compound  symmetry  theory  remark  result  measured
Li4CuTaO6  C2  r2SCAN meta-GGA  -  effective electron mass in the b direction 9.7 m_e; electron effective mass at 2° from the a axis 11 m_e  -
In7Sn4Bi  C2/m  r2SCAN meta-GGA  -  cell volume per atom 28 Å³/atom  -
Bi2CoTiO6  R3  r²SCAN+U  -  elastic constant C15 6.1 GPa  -
Ga4Rh2RuCa  R-3m, #166  r2SCAN meta-GGA  -  real part of the dielectric function at 633 nm 2.8; Im(ε) at 633 nm 18  -
AlKRb2F6  Fm-3m, #225  r2SCAN meta-GGA  -  ΔE(VB1–VB2) 0.00 eV  -
La8As3PTe4  R-3m  r²SCAN+rVV10  -  real part of the dielectric function at 633 nm 6.9; Im(ε) at 633 nm 1.6  -
Al2GaGe  R3m, #160  r2SCAN meta-GGA  -  ρλ along the worst axis 14.6 ×10⁻¹⁶ Ω m²  -
MgNi4O5(O2)2  P2/c  r²SCAN+U  -  O–O nearest-neighbor distance 1.32 Å; minimum nickel–oxygen bond distance d_min 1.83 Å; minimum magnesium–oxygen bond distance d_min 2.09 Å  -
Bi4Rh2Ba3  C2/m, #12  r²SCAN+rVV10  -  unscreened plasma frequency 2.22 eV; √⟨v_F²⟩ 3.62 ×10⁵ m/s; figure of merit ρ_0λ 38.1 ×10⁻¹⁶ Ω m²; minimum plasma energy ħω_p 1.03 eV; Drude plasma energy (maximum over directions) 2.91 eV; resistivity scaling figure of merit ρλ for the best axis 21.5 ×10⁻¹⁶ Ω m²  -
Cd2BaGe2  I4/mmm, #139  r2SCAN meta-GGA  -  V_zz(Ba) 4.34 ×10²¹ V/m²; Ba quadrupolar asymmetry parameter η_Q 0.00; Ba quadrupolar coupling magnitude 24.8 MHz; highest zero-field quadrupole resonance frequency of the Ba nuclei 12.4 MHz; V_zz(Cd) -3.92 ×10²¹ V/m²; Cd quadrupolar asymmetry parameter η_Q 0.00  -
Am3FeO6  Cmc21, #36  r²SCAN+U  -  Fe local moment -3.66 Bohr magnetons  -
InRbPo2  I4/mcm, #140  r²SCAN+rVV10  -  minimum indium–polonium bond distance d_min 2.92 Å; Rb–Rb nearest-neighbor distance 3.76 Å  -
PdHgCsF5  Imma, #74  r²SCAN shifted to the HSE06 gap  -  n (E ∥ a, λ = 589 nm) 1.67; index of refraction along b at a wavelength of 589 nm 1.74; refractive index along the c axis at 589 nm 1.72  -
RhCaSr3  Ima2, #46  r2SCAN meta-GGA  -  free-carrier plasma energy without interband screening 2.38 eV; lowest principal unscreened plasma frequency 2.32 eV; first (lowest) plasmon energy 5.62 eV; Q_LSP (−ε′/ε″) at 633 nm 0.53; fraction of incident sunlight absorbed by an opaque specimen 41 %; visible light transmittance of a 10 nm film 49 %  -
HfSb  P63/mmc, #194  r2SCAN meta-GGA  -  intensity reflection coefficient at 450 nm 44 %; intensity reflection coefficient at 550 nm 41 %; intensity reflection coefficient at 633 nm 41 %; intensity reflection coefficient at 650 nm 41 %  -
InFe2La  Pmma, #51  r2SCAN meta-GGA  -  saturation magnetization 0.61 T; degree of spin polarisation at the Fermi energy -26 %  -
Ag7Mg12La2  P-6, #174  r2SCAN meta-GGA  metallic, and in good metals electrons carry most of the heat  K/G 3.94; longitudinal sound velocity v_L 3.90 km/s; shear sound velocity 1.70 km/s; mean sound velocity v_m 1.92 km/s; Θ_D 203 K; minimal lattice thermal conductivity (k_min) 0.51 W/m·K  -
CoMn2Ti2S8  C2/m  r2SCAN meta-GGA  -  Mn quadrupolar coupling magnitude 14.4 MHz; highest zero-field quadrupole resonance frequency of the Mn nuclei 4.26 MHz; V_zz(Ti) -2.58 ×10²¹ V/m²; Ti quadrupolar asymmetry parameter η_Q 0.70; Ti quadrupolar coupling magnitude 15.4 MHz; highest zero-field quadrupole resonance frequency of the Ti nuclei 3.13 MHz  -
anticotunnite sodium sulfide  -  r2SCAN meta-GGA  -  E_hull 35 meV atom⁻¹; cohesive energy per atom 2.94 eV per atom; theoretical density 2.04 g/cm³  Na2S (Fm-3m): cohesive energy = 2.94 eV per atom (heats of formation); Na2S (cubic, Fm-3m): density = 1.856 g/cm³ (287 K)
Rb4BeBr6  Cm  r²SCAN+rVV10  -  m_h* (∥ b) 6.8 m_e; hole effective mass along [10−1] 7.0 m_e; effective mass of holes at an angle of 21° to [101] 25 m_e  -
ULiAsN  P4/nmm, #129  r2SCAN meta-GGA  -  absolute local spin moment on U including SOC 0.90 Bohr magnetons; total m_s (with SOC) 0.87 μB per formula unit  -
TcYCa2O6  P21/c, #14  r2SCAN meta-GGA  -  electron effective mass at 22° from [101] 2.7 m_e; effective electron mass in the b direction 6.3 m_e; electron effective mass at 14° from [10−1] 12 m_e  -
Al5CuPd4  P4/mmm, #123  r2SCAN meta-GGA  -  wavelength of the reflectance dip 550 nm; minimum reflectance of the dip 37 %  -
In4Rh5Zr  P4/mmm, #123  r2SCAN meta-GGA  -  D(E_F) 0.48 per eV per atom  -
PtPbTeO6  P-31c, #163  r²SCAN + spin-orbit coupling  -  SOC-induced valence-band spin splitting 0.00 meV; k-linear spin-splitting coefficient of the valence band 0.00 eV Å; conduction band spin-splitting energy 0.00 meV; conduction-band spin-splitting coefficient α 0.00 eV Å  -
Au2MnMg  P4/mmm, #123  r2SCAN meta-GGA  -  average Bader charge of Mg 1.62 e; average Bader charge of Mn 0.98 e; average Bader charge of Au -1.30 e  -
TiCr2Se6  C2/m, #12  r²SCAN+rVV10  -  saturation magnetization 0.30 T; degree of spin polarisation at the Fermi energy 47 %  -
CaCu3O13P3  P21/m, #11  r²SCAN shifted to the HSE06 gap  -  static refractive index n(0) 2.73; optical permittivity ε_opt 7.47; refractive index at 589 nm 2.58; zero-frequency electronic birefringence Δn(0) 0.769; birefringence value (Δn) at λ = 589 nm 2.031; lowest photon energy with direct absorption coefficient α_dir ≥ 1 μm⁻¹ 1.05 eV  -
niobium dioxide  P21/c, #14  r2SCAN meta-GGA  -  m_h* (28° from c*) 1.1 m_e; effective hole mass along a direction 28° from the a axis 4.6 m_e; m_h* (∥ b) 5.5 m_e  -
CaCu3Sn4O12  Im-3  r2SCAN meta-GGA  -  CBM effective mass 8.20 m_e  -
Sr2ZnRuO6  I4/m  r2SCAN meta-GGA  -  net magnetic moment μ 0.2 Bohr magnetons per atom  -
Ru2Fe2Sr8O13  C2/m, #12  r²SCAN+U  -  K/G 1.88; longitudinal sound velocity v_L 5.75 km/s; shear sound velocity 3.21 km/s; mean sound velocity v_m 3.57 km/s; Θ_D 434 K; minimal lattice thermal conductivity (k_min) 1.1 W/m·K  -